Calculated properties

Formula, Space group, System, Method, Remark, Result
Bi2Pd4Ba, P4_2/mnm, "Vac_Bi^{0}, 28-atom simulation cell", r²SCAN, -, "near-Fermi-level density of states (DOS, window half-width ≈ 0.4 eV) 0.538 states/eV per atom"
ordered Ta0.5Nb2.5W, I4/mmm, "(100) facet, 9.1-Å-thick slab", HISS, -, calculated band gap 0.00 eV
chalcopyrite GaAgSe2, I-42d, "P_Se, 1 out of 16", LDA, "doubtful: the moment doesn't fit the electron count, so bands are partly filled on this k-mesh", net spin magnetization integrated over the cell 0.812 Bohr magnetons; largest on-site spin moment 0.300 Bohr magnetons
ordered Zr0.25Ti0.75PtPd2, I4/mmm, -, HISS, "doubtful: the average over energy may be far from the value at the Fermi level itself, and can even change the other way", "near-Fermi-level density of states (DOS, window half-width ≈ 0.4 eV) 0.275 states/eV per atom"
Hf3Pt2PdZnIn2, Amm2, -, PBEsol, -, wavenumber of the lowest-lying optical phonon at the Brillouin zone centre (negative if imaginary) 77.72 1/cm
CrB-type NbB, -, "(100) facet, 6.6-Å-thick slab", PBEsol, -, "near-Fermi-level density of states (DOS, window half-width ≈ 0.2 eV) 0.690 states/eV per atom"
KB6, Pm-3m, "Se_B, 1 out of 24", r²SCAN, -, cell parameter a 4.281 Å; average distance from the dopant site to its 5 nearest neighbors 2.068 Å; lattice volume change on a per-atom basis 4.932 %
Ca2Ir4ZnP3, P-4m2, -, HISS, -, "near-Fermi-level density of states (DOS, window half-width ≈ 0.4 eV) 0.294 states/eV per atom"
SnZnCs2Te4, I-42m, "Ga_Sn, 1 out of 4", r2SCAN+SOC, doubtful: it includes the strain energy of another functional's geometry, substitution energy E_sub 0.33 eV
CaNi2Zn3, P6/mmm, "Cu substituting for Ni, 1 in 12", LDA, doubtful: it includes the strain energy of another functional's geometry, substitution energy E_sub 0.35 eV
YZnGa2, P4/mmm, "La substituting for Y, 1 in 8", HSE06, -, "near-Fermi-level density of states (DOS, window half-width ≈ 0.4 eV) 0.301 states/eV per atom"
CuI2O6, P2_1/m, "Cu_i^{0}, 36-atom simulation cell", HSE06+D3(BJ), -, net spin magnetization integrated over the cell 3 Bohr magnetons
Y4Mg5Ca, P4/mmm, "(101) facet, 11.1-Å-thick slab", r2SCAN+D3(BJ), -, vacuum work function 3.13 eV
AgGe2As3, Cc, "Se substituting for As (site 1 of 3), 1 in 18", r²SCAN, -, cell parameter a 7.011 Å; cell parameter along the b axis 12.34 Å; cell parameter along the c axis 7.051 Å; average distance from the dopant site to its 4 nearest neighbors 2.605 Å; lattice volume change on a per-atom basis 0.960 %
In3N2P, Imm2, -, r2SCAN+D4, -, atomic volume 18.3 Å3/atom
Hf2Cu2GeSiBi2, P-4m2, -, LDA, -, "near-Fermi-level density of states (DOS, window half-width ≈ 0.4 eV) 0.301 states/eV per atom"
Cu2HfSi2, I4/mmm, "(100) facet, 5.5-Å-thick slab", r²SCAN, doubtful, "near-Fermi-level density of states (DOS, window half-width ≈ 0.2 eV) 0.246 states/eV per atom"
CuY3SiS7, P6_3, "As_S (site 2 of 3), 1 out of 14", LDA, doubtful: it includes the strain energy of another functional's geometry, substitution energy E_sub 3.02 eV
Pd4Pt4Fe, I4/mmm, "C_i^{0}, 27-atom simulation cell", PBEsol+DMFT, -, largest long-lived d-shell local moment in the paramagnetic state 2.957 Bohr magnetons; max. instantaneous d moment 3.094 Bohr magnetons
NiSrF4, Cmc2_1, "(010) facet, 21.5-Å-thick slab", r2SCAN+rVV10, not the ground state, magnetic moment per atom 0.33 μB per atom
ordered GaTe0.25S0.75, P3m1, "Te_S^{0} (site 1 of 3), vs. pure elements, 32 atoms/cell", r2SCAN+D3(BJ), -, ΔEf 0.93 eV
wurtzite-derived Mg2SbN3, Cmc2_1, -, HSE12, -, calculated band gap 3.16 eV
VKSe2, P6_3/mmc, "(11-20) facet, 6.9-Å-thick slab", r²SCAN, "doubtful: the cells may differ in a second way, such as a distortion that only some of them made, so their differences needn't come from the stated change", ionisation energy 3.14 eV
PtNiCuAl3, P3m1, "neutral Pt vacancy, 36-atom cell, from the pure elements", r2SCAN+SOC, -, ΔEf 2.38 eV
AlZr6Te2, P31m, -, r²SCAN, -, "near-Fermi-level density of states (DOS, window half-width ≈ 0.4 eV) 0.729 states/eV per atom"
TaCo, P63/mmc, "(10-10) surface, 4.3 Å film", mBEEF, -, vacuum work function 4.25 eV
Ta5S8, -, "Nb_Ta (site 1 of 3) in a sheet, 1 out of 10", PBEsol, -, substitution energy E_sub -0.41 eV
SnCu2, P4/nmm, "Bi_Sn, 1 out of 8", PBEsol, doubtful, substitution energy E_sub 0.53 eV
BaTi4S8, R-3m, -, v2-sregTM, -, "near-Fermi-level density of states (DOS, window half-width ≈ 0.4 eV) 0.545 states/eV per atom"
Pd5AgAu2, Cmmm, -, PBEsol, -, atomic volume 15.4 Å3/atom
ordered Ge0.25Si0.75, Pmm2, "As_Ge, 1 out of 8", AM05, -, calculated occupied-unoccupied gap 0.000 eV
Au3Y2Ge, Pmm2, -, SOGGA, -, "near-Fermi-level density of states (DOS, window half-width ≈ 0.4 eV) 0.476 states/eV per atom"